Simulation summary

DFT-r2SCAN predicts that YGaN2 (space group R-3m) has a lowest zone-centre optic mode frequency (negative when imaginary) of 84.43 cm⁻¹, an orientationally averaged electronic relative permittivity ε_r,∞ of 8.072 and a n_avg (long-wavelength limit, mean over directions) of 2.841. PET-MAD-S 1.6+D3(BJ) (machine-learned potential) predicts that InGa2Sb3 (space group P3m1) has a lowest zone-centre optic mode frequency (negative when imaginary) of 24.92 cm⁻¹. MACE-MPA-0 (machine-learned potential) predicts that SrPbNb2O6 (space group P4/mmm) has a lowest zone-centre optic mode frequency (negative when imaginary) of 24.33 cm⁻¹. DFT-PBEsol gives YIn2N3 (space group Immm) a lowest zone-centre optic mode frequency (negative when imaginary) of 123.0 cm⁻¹. PET-OMat-S (machine-learned potential) gives InAlSb2 (space group P3m1) (shear strain of +5.4% between the [11-20] and [0001] directions) a lowest zone-centre optic mode frequency (negative when imaginary) of 37.05 cm⁻¹. DFT-r2SCAN gives Si3C5 (space group P-43m) a lowest zone-centre optic mode frequency (negative when imaginary) of 394.9 cm⁻¹. SevenNet-l3i5 (machine-learned potential) predicts that HfCrN2 (space group P-6m2) has a lowest zone-centre optic mode frequency (negative when imaginary) of -101.3 cm⁻¹. DFT-PBEsol gives Ga3PAsSb (space group P3m1) (constrained to the In3PAsSb lattice) a lowest zone-centre optic mode frequency (negative when imaginary) of 51.13 cm⁻¹. MEAM (force field) predicts that B1 AlN (-4.5% (110) biaxial strain) has a lowest zone-centre optic mode frequency (negative when imaginary) of 446.8 cm⁻¹. PET-MAD-S 1.6 (machine-learned potential) gives VMoGeSi3 (space group Amm2) a lowest zone-centre optic mode frequency (negative when imaginary) of 180.0 cm⁻¹. PET-OMat-S (machine-learned potential) predicts that ScVAlAs (space group Pm) has a lowest zone-centre optic mode frequency (negative when imaginary) of 77.05 cm⁻¹. GFN1-xTB (tight binding) gives WMoS4 (space group P-6m2) (+2% (0001) biaxial strain) (remark: doubtful: it relaxed to a cell whose proportions differ from the given one's by over 8%) a lowest zone-centre optic mode frequency (negative when imaginary) of 21.86 cm⁻¹. SevenNet-0 (machine-learned potential) predicts that bct Si (space group I4/mmm) has a lowest zone-centre optic mode frequency (negative when imaginary) of 186.3 cm⁻¹. DFT-r2SCAN gives Ba2YNbO6 (space group Fm-3m) a lowest zone-centre optic mode frequency (negative when imaginary) of -78.46 cm⁻¹. SCC-DFTB (tight binding) gives hexagonal close-packed Ag (+2.4% (10-10) biaxial strain, out-of-plane dimension fixed) a lowest zone-centre optic mode frequency (negative when imaginary) of 39.33 cm⁻¹. PET-MAD-S 1.6 (machine-learned potential) predicts that SnZnSeTe (space group P3m1) has a lowest zone-centre optic mode frequency (negative when imaginary) of 30.79 cm⁻¹. DFT (LDA) predicts that GaAlAsSb (space group Pmm2) has a lowest zone-centre optic mode frequency (negative when imaginary) of 65.39 cm⁻¹. PET-OMat-S+D3(BJ) (machine-learned potential) gives trigonal Te (space group P3121) a lowest zone-centre optic mode frequency (negative when imaginary) of 81.29 cm⁻¹. DFT-PBE gives hexagonal LiI a lowest zone-centre optic mode frequency (negative when imaginary) of 32.20 cm⁻¹, an orientationally averaged electronic relative permittivity ε_r,∞ of 3.158, a n_avg (long-wavelength limit, mean over directions) of 1.777 and a n_e − n_o of 0.008. Experimentally, LiI (Fm-3m) has a refractive index of 1.955 (at 589 nm, 298 K). Experimentally, LiI (phase not stated) has an electronic permittivity of 3.8 (4 K). DFT (LDA) predicts that hexagonal close-packed Al has a lowest zone-centre optic mode frequency (negative when imaginary) of 146.6 cm⁻¹. SevenNet-l3i5 (machine-learned potential) gives CdSnAl4O8 (space group C2/m) a lowest zone-centre optic mode frequency (negative when imaginary) of -192.7 cm⁻¹. MACE-MPA-0 (machine-learned potential) predicts that TaMnB4 (space group R3m) has a lowest zone-centre optic mode frequency (negative when imaginary) of 172.0 cm⁻¹. rigid-ion Morse (force field) predicts that rutile SnO2 (space group P42/mnm) (-1.2% biaxial strain in the (110) plane) has a lowest zone-centre optic mode frequency (negative when imaginary) of 161.6 cm⁻¹. GFN1-xTB (tight binding) predicts that 2H-SiGe (-2.4% (0001) biaxial strain, out-of-plane dimension fixed) has a lowest zone-centre optic mode frequency (negative when imaginary) of 55.88 cm⁻¹.